First-principles data

## CdZn3Te2S2 (Amm2, orthorhombic)
PBEsol+D3(BJ) results
remark: doubtful: it includes the strain energy of another functional's geometry
ΔE_mix vs. Amm2 CdZn3S4 and Amm2 CdZn3Te4: 52.17 meV atom⁻¹